First-principles data

r2SCAN run on Hf₂Rh (space group Fd3̄m, no. 227), tantalum-on-hafnium substitution (6-fold site), 1-in-16 replacement finished: DOS within ~0.4 eV of EF = 0.837 states/eV per atom
PBEsol run on Ni4Au2Cu2Ag (space group Cm) finished: DOS within ~0.4 eV of EF = 1.268 states/eV per atom, spin polarization P close to the Fermi level = -23.41 %, maximum spin magnetic moment on a single atom = 0.279 Bohr magnetons, alloy formation enthalpy from the C2/m parent compounds Ni₄Au₂Ag₃ and Ni₄Au₂Cu₃ = 10.69 meV per atom
optB88-vdW run on Sn2SiGe2 (space group P1), neutral Sn interstitial, 30-atom cell finished: DOS within ~0.4 eV of EF = 0.188 states/eV per atom
r2SCAN run on LaIr3Zn2 (space group P6/mmm), neutral Ir vacancy, 36-atom cell finished: DOS within ~0.4 eV of EF = 0.685 states/eV per atom
r2SCAN+D3(BJ) run on CaTi3Bi4 (space group Fmmm), Ta substituting for Ti (site 2 of 2), 1 in 12 finished: DOS within ~0.4 eV of EF = 0.412 states/eV per atom
HSE06 run on CsCl-type LiPb, nickel-on-lithium substitution, 12.5% Ni doping (remark: doubtful) finished: DOS within ~0.4 eV of EF = 0.364 states/eV per atom
r2SCAN run on Sn₄As₃S (space group Cmmm, no. 65) finished: DOS within ~0.4 eV of EF = 0.394 states/eV per atom
LDA run on MgNiSi (space group P4/nmm, no. 129), gold-on-nickel substitution, 1-in-8 replacement finished: DOS within ~0.4 eV of EF = 0.490 states/eV per atom